{"compound": "O2* → 2 O* on Ir(211) with 1.6 nm⁻² of preadsorbed hexafluoroacetylacetonate", "system": "1.82 nm² cell, hfac: hexafluoroacetylacetonate", "method": "RPBE//rev-vdW-DF2", "forward activation barrier from the adsorbed reactant [eV]": 0.01, "reverse Ea relative to isolated adsorbed products [eV]": 2.08}
{"compound": "reaction MoH2Cp2(g) + 7/2 N2H4(g) → MoN(s) + 2 C2H2(g) + 6 HCN(g) + 8 H2(g)", "method": "optB88-vdW//rev-vdW-DF2", "remark": "this method missed its lab check, putting depositions too far uphill", "reaction energy (electronic) [eV]": 8.70, "ΔG at 200 °C with each gas at 1 bar [eV]": -1.32, "ΔG at 300 °C with each gas at 1 bar [eV]": -2.96, "ΔG at 400 °C with each gas at 1 bar [eV]": -4.62}
{"compound": "ferroelectric orthorhombic HfO2", "system": "N-on-O substitution adjacent to a N-on-O substitution, charge +3, spin 1/2, on the O site with 3 Hf at a mean 2.10 Å and the O site with 4 Hf at a mean 2.18 Å, about C1 symmetry, nucleus: O with 4 Hf at 2.14 to 2.28 Å, 4.39 Å from the atom with the most spin", "method": "PBEsol on HSE06 geometries", "remark": "the electron may be partly the host's own", "a_iso(¹⁷O) [MHz]": -3.03, "¹⁷O dipolar hyperfine coupling T (A∥ = a_iso + 2T) [MHz]": -1.57, "net unpaired spin inside the atomic Voronoi polyhedron [electrons]": 0.010}
{"compound": "H_i in a-In-Ga-Zn-O (In:Ga:Zn = 1:3:6)", "system": "independent structural model 2 with 154 atoms", "method": "r2SCAN + transition-state theory", "remark": "a learned potential made the glass; not checked against measurements", "DH/DD at 100 °C": 1.5}
{"compound": "β-Si3N4", "system": "antisite Si on the N sublattice adjacent to H at an interstitial site, N site, CN = 3 (Si), d_avg = 1.74 Å, M = 0 μB (q = 0), 1 μB (q = -1)", "method": "HISS", "remark": "one charge is never the lowest (negative U); one vibration describes it poorly; such barriers missed their lab check, and real ones can be far lower", "classical electron trapping barrier from configuration-coordinate potential energy curves, defect charge 0 before capture [eV]": 0.03, "electron capture barrier from Marcus theory (initial charge state 0) [eV]": 0.05}
{"compound": "4H-SiC", "system": "Ga-on-Si substitution adjacent to a Mg-on-Si substitution, 4H polytype, charge -1, spin 1, on the hexagonal site of Si and the quasi-cubic site of Si, about C1 symmetry, nucleus: Mg with 4 C at 2.06 to 2.16 Å, part of the defect, 2.11 Å from the atom with the most spin", "method": "DD-PBE0 on HSE06 geometries", "remark": "the ground state is unsure; the isotropic part lacks core polarization", "isotropic hyperfine constant a(²⁵Mg) [MHz]": 4.83, "b(²⁵Mg) = (A∥ − a)/2 [MHz]": 1.69}
{"compound": "ordered Mg0.25Zn0.75Se", "space_group": "No. 215", "system": "W-on-Mg substitution, atomically ordered alloy", "method": "DD-RSH-CAM", "remark": "spin-orbit coupling matters here, and is left out; less sure for a partly filled d or f shell", "(+2/+1) thermodynamic transition level above the valence band edge [eV]": 1.63, "(+2/+1) thermodynamic transition level below the conduction band edge [eV]": 1.74, "(+1/0) thermodynamic transition level above the valence band edge [eV]": 2.35, "(+1/0) thermodynamic transition level below the conduction band edge [eV]": 1.02}
{"compound": "amorphous mixed oxide of indium, gallium and zinc in the atomic proportions 1:1:2", "system": "O atom (bonded to 2 Ga and 1 Zn; 3.49 Å from the defect) at interstitial H (charge +1; as a hydroxyl; nearest metals Ga at 2.5 Å, Zn at 2.6 Å, Ga at 2.7 Å, In at 2.7 Å and In at 2.8 Å)", "method": "r²SCAN", "remark": "such values missed their lab check; a learned potential made the glass; includes a lasting rearrangement of the glass", "¹⁷O quadrupole coupling constant (C_Q) [MHz]": 5.46, "EFG asymmetry parameter η": 0.82}
{"compound": "clean GaAs(110) surface", "system": "N atom (bonded to 2 C and Si, and to Ga of the surface) of intact adsorbed SiH(NMe2)3, 0.74 nm⁻² coverage", "method": "r2SCAN ΔSCF on r2SCAN+rVV10 geometries", "remark": "its lab check passed, but had no case like this", "N 1s binding energy (referenced to the vacuum level of the adsorbate-free surface, calibrated to one measured line) [eV]": 404.35}
{"compound": "Si-substituted anatase TiO2 (I41/amd) ([Si] = 4.6×10²⁰ cm⁻³, 1.56% of Ti sites)", "system": "neutral dopants on a regular lattice, r2SCAN cell of the dopant-free crystal, SOC off", "method": "LAK on r2SCAN geometries", "remark": "not checked against measurements", "energy of the lowest VBM-derived level in the doped crystal relative to the undoped VBM [eV]": -0.036, "SW of the lowest VBM sublevel [%]": 44, "energy shift upon doping of the second-lowest component of the split valence band maximum [eV]": 0.065, "spectral weight carried by the second-lowest component of the split valence band maximum [%]": 51}
{"compound": "reaction Ru(CH3)Cp(CO)2* + H* → RuCp(CO)2* + CH4* on Ru(0001) precovered with 10.1 H per nm²", "system": "A = 1.59 nm²", "method": "optB88-vdW//rev-vdW-DF2", "remark": "the same calculation in rev-vdW-DF2 missed its lab check on clean surfaces' barriers; the search may have missed a lower arrangement of the layer; the clean surface's value is doubtful; the clean surface's cell may differ in width", "transition-state destabilization relative to the clean surface, both energies referenced to the gas (positive = less stable) [eV]": 0.29}
{"compound": "intermetallic Ru2Al3", "space_group": "No. 139", "system": "helium trapped by the aluminum vacancy, most stable of the nonequivalent Al vacancy sites, He with 9 Al and 5 Ru neighbors", "method": "r²SCAN", "shortest helium-aluminum distance [Å]": 2.46, "shortest helium-ruthenium distance [Å]": 2.73, "He–vacancy distance (vacancy on the nearest ideal Al site) [Å]": 0.33}
{"compound": "hexagonal La2O3", "system": "Si-on-La substitution adjacent to H at an interstitial site, charge 0, Cs symmetry, local vibrational mode: the 6th highest of 7", "method": "r²SCAN", "remark": "its lab check passed, but had no case like this", "Δω_harm (²⁸Si→³⁰Si at defect Si) [cm^-1]": -3.7, "¹⁶O → ¹⁸O isotope shift of the harmonic frequency for an O atom 1.68 Å from the defect Si atom [cm^-1]": -12.7}
{"compound": "α-cristobalite SiO2(101) with 2.4 –O–Si(CH₃)₃ and 2.4 OH per nm²", "system": "one impact of a neutral 50 eV Ar atom, incident along the normal, on a line that passes 1.79 Å from H 0.4 Å above the top and 1.19 Å from H 0.1 Å below the top, slab at 0 K, at the moment of the greatest force on the projectile", "method": "RPBE on r2SCAN geometries", "remark": "not checked against measurements; one trajectory, not a mean", "potential energy referenced to the undisturbed surface and a distant projectile [eV]": 25.42}
{"compound": "AlN in the flat-layer P6_3/mmc-type hexagonal structure (planarity imposed), with Ca on 16.7% and Si on 16.7% of cation sites", "system": "Al32Ca8Si8N48 SQS supercell, one configuration, coherent with wurtzite (0001) at -1% biaxial strain", "method": "r2SCAN+rVV10", "crystal volume per cation-sublattice site [Å3]": 21.51, "c/a ratio": 1.591, "in-plane film stress, averaged over the two in-plane directions (tensile > 0) [GPa]": -19.9}
{"compound": "transition state in the aqueous oxidation of the Ge-Si bond of Ge(SiH3)2(OH)-SiH3 (a cluster model of SiGe) by H2SO5", "system": "3 further explicit waters, etchant at 1 mol/L, its parts already together, one-step oxidation; at this point: Ge-O forms, Si-O forms, Ge-Si breaks, O-O breaks and 2 H transfers", "method": "ωB97M-V/SMD//B3LYP-D4", "Wiberg bond index of the Ge–Si bond to the leaving group": 0.75, "IAO atomic charge at the Ge centre [e]": 0.19, "q_IAO(leaving Si) [e]": 0.69, "Wiberg bond order (WBO) of the forming germanium–oxygen bond": 0.12}
{"compound": "bare GaN(10-10)", "system": "ordered monolayer of the thiol C6HF5S (R-SH → RS* + H*, R = pentafluorophenyl, H* on a surface anion), 4.06 molecules per nm², 2 per cell", "method": "BEEF-vdW on rev-vdW-DF2 geometries", "remark": "not checked against measurements", "per-molecule reaction energy ΔEr (from the uncoated surface and gaseous reactant, ΔEr < 0 favorable) [eV]": -2.63}
{"compound": "second intermediate in the aqueous cleavage of the Si-N bond of Si(OSiH3)(NH2)2-NHSiH3 (a cluster model of silicon oxynitride) by HF2⁻ with NH4⁺", "system": "3 further explicit waters, etchant at 1 mol/L, its parts already together, associative path; at this point: adduct", "method": "B3LYP-D4/C-PCM", "r(Si–N_leaving) [Å]": 1.713, "internuclear separation R(Si–F) of the new bond [Å]": 1.715, "new bond–leaving group bond angle [°]": 91}
{"compound": "Y at the Mo(110)/TiN(001) coincidence interface", "system": "Γ = 1/0.84 atoms/nm², 12:10 interface supercell, twisted by 26.2°, TiN lattice strained -1.9% and -4.1%", "method": "RPBE", "remark": "not checked against measurements; an idealized interface, with no sites tried inside the TiN", "segregation energy at the preferred site with respect to the substitutional position in bulk Mo (negative = exothermic) [eV]": -1.61}
{"compound": "amorphous mixed oxide of indium, gallium and zinc in the atomic proportions 3:1:1", "system": "Ga atom (bonded to 4 O at 1.78 to 1.94 Å), defect-free quenched configuration #5", "method": "LAK on r2SCAN geometries", "remark": "such values missed their lab check; a learned potential made the glass", "quadrupole interaction constant C_Q of the ⁷¹Ga nucleus [MHz]": 21.7}
{"compound": "aluminum nitride (AlN)", "system": "B-on-Al substitution adjacent to a S-on-N substitution, lowest formation energy configuration for each q", "method": "HSE", "remark": "not checked against measurements", "variation in defect formation energy with Fermi level at the top of the valence band, charge state -1, isotropic volume change of -1.5% [meV]": 131, "variation in defect formation energy with Fermi level at the top of the valence band, charge state -1, isotropic volume change of +1.5% [meV]": -134, "strain-induced shift in formation energy under -2% in-plane biaxial strain on (001), q = -1, EF = E_VBM [meV]": 386, "strain-induced shift in formation energy under +2% in-plane biaxial strain on (001), q = -1, EF = E_VBM [meV]": -445, "E_form(ε = -1%) − E_form(ε = 0), uniaxial σ ∥ [100], q = -1, EF = EV, lowest-energy orientation [meV]": -7, "E_form(ε = +1%) − E_form(ε = 0), uniaxial σ ∥ [100], q = -1, EF = EV, lowest-energy orientation [meV]": -119}
{"compound": "one O2 molecule on free-standing monolayer 1H-MoS2 with a through-sheet S divacancy formed by the nearest top and bottom S vacancies", "method": "RPBE-D3(0) on r2SCAN+rVV10 geometries", "remark": "r2SCAN+rVV10 missed its lab check on the few such cases measured; one such state, which may not be the lowest", "energy of the dissociatively chemisorbed state relative to the isolated molecule and sheet [eV]": -7.69}
{"compound": "unsupported (100) nanosheet comprising 6 cationic layers of orthorhombic Pca21-Hf0.5Zr0.5O2", "system": "[001] polar axis, Hf and Zr on alternating atomic planes, H2O adsorbed on both surfaces at 2 per 26 Å² each", "method": "r2SCAN+rVV10", "remark": "not checked against measurements", "surface excess stress parallel to the cell edge of length 5.04 Å (positive values indicate tension) [N/m]": 0.49, "surface stress perpendicular to the 5.04 Å cell edge (tensile positive) [N/m]": -1.20, "surface shear stress magnitude along the 5.04 Å cell vector [N/m]": 1.28}
{"compound": "magnesium oxide (MgO)", "system": "C-on-O substitution, total spin moment of 1 μB in the +5 charge state and 0 μB in the +4 charge state", "method": "DD-r2SCAN", "remark": "it has rearranged away from the named sites; one charge is never the lowest (negative U); an unsure charge correction", "mass-weighted atomic displacement between the relaxed +5 and +4 charge states [amu^½ Å]": 1.40, "maximum ionic displacement between the +5 and +4 charge states [Å]": 0.14}
{"compound": "monoclinic HfO2(001) film on an amorphous SiO2 substrate", "system": "Hf atom (bonded to 6 O at 2.05 to 2.30 Å; 2.1 Å from the defect's centre; 4.1 Å into the monoclinic HfO2 from the interface) at an O vacancy (charge 0; 5.9 Å into the monoclinic HfO2 from the interface) in a stack", "method": "HSE06 ΔSCF", "remark": "atoms' shifts narrowly missed their lab check; one small model of the interface; the frozen core made Hf's shifts 21% too large in test molecules", "Hf 4f CLS vs. the same atom with the defect absent [eV]": -0.80}
{"compound": "anatase TiO2", "space_group": "I41/amd", "system": "Al on Ti's site next to F on O's site, charge +1, spin 1/2, about C1 symmetry, nucleus: Al with 5 O at 1.84 to 1.94 Å and 1 F at 1.90 Å, part of the defect, 1.94 Å from the atom with the most spin", "method": "r2SCAN on HSE06 geometries", "remark": "a lower, rearranged state exists; the sign means little, as η is near 1", "²⁷Al quadrupolar coupling constant [MHz]": -3.12}
{"compound": "Si(100)-(2×1), with one OH and one H on each dimer, and every OH on the same side of the row", "system": "band of the rock of CH3 bonded to C (mixed with the C-C stretch of CH3 bonded to C; N-C stretch of CH2 bonded to C and N; the 2nd highest in wavenumber of 3 such; one mode per cell) at the reacting site after the step O-H* + Hf(NEtMe)4 → O-Hf(NEtMe)3* + HNEtMe, 1.2 nm² cell", "method": "r2SCAN+rVV10", "remark": "the product may have lower forms", "vibrational frequency in the harmonic approximation [cm^-1]": 903, "ω_harm (D in place of H) [cm^-1]": 733}
{"compound": "gaseous Ir(CH3)2F4", "method": "ωB97M-V//ωB97X-D3(BJ)", "ground-state spin multiplicity": 2}
{"compound": "amorphous mixed oxide of indium, gallium and zinc in the atomic proportions 1:4:1", "system": "Ga atom (neighbours O at 1.83, 1.84 and 1.89 Å; H at 1.56 Å; nearest metal Ga at 3.12 Å; 1.5 Å from the defect) at an O vacancy holding two H (charge +2; as one H on metal and a hydroxyl; the missing O was bonded to 3 Ga; nearest metals Ga at 1.5 Å, Zn at 2.9 Å, Ga at 3.0 Å, Ga at 3.0 Å and Ga at 3.0 Å)", "method": "LAK ΔSCF on r2SCAN geometries", "remark": "not checked against measurements; a learned potential made the glass; includes a lasting rearrangement of the glass; without the cell's charged background, about 0.2 eV higher per unit of positive charge", "Ga 2p core-level shift (CLS) from the mean Ga binding energy in the pristine film [eV]": -0.31}
{"compound": "As dangling bond (backed by one Al, one Ga and one In) with added SH near the interface of Al2O3 on As-terminated In0.5Ga0.5As(001)", "system": "0.8 Å from interface 2 on the In0.5Ga0.5As side, bottom As-terminated In0.5Ga0.5As(001) surface in contact with Al2O3", "method": "HISS", "remark": "one site in one model; the defect moves or rebonds away from this site; the site was built around H, so may be tight; a lower structure may be missing; the passivant also bonds to other atoms; includes a wider rearrangement of the stack; a nearby site is lower; a lower state of another sort isn't counted; not checked against measurements", "energy released on binding a free SH radical, EF at the VBM of In0.5Ga0.5As [eV]": 1.37, "Eb relative to an isolated SH radical (positive if bound), EF at midgap of In0.5Ga0.5As [eV]": 1.78}
{"compound": "bare Ta(110)", "system": "etch step SF6(g) → F (on 2 Ta) + 4 F (each on 3 Ta) + SF (on 4 Ta) (SF6 breaking its S-F bond), 1.23 nm² cell", "method": "transition-state theory on r2SCAN+rVV10", "remark": "not checked against measurements", "log10 of the rate in s⁻¹ at which a free site reacts over the barrier with the gas at 1 Torr, 250 °C": 4.4, "log10 of the rate in s⁻¹ at which a free site reacts over the barrier with the gas at 1 Torr, 600 °C": 4.2}
{"compound": "vanadium nitride (VN)", "space_group": "No. 187", "system": "Y-on-vanadium substitution, Δμi ≤ 0 and vacancy E_f ≥ 0 as the only bounds on the rich limits, no limits from other compounds", "method": "PBEsol on r2SCAN geometries", "remark": "not checked against measurements; a structure wasn't relaxed in its final electronic state", "heat of solution of bulk yttrium at the V-rich limit [eV]": 3.87, "heat of solution of bulk yttrium at the N-rich limit [eV]": 1.11}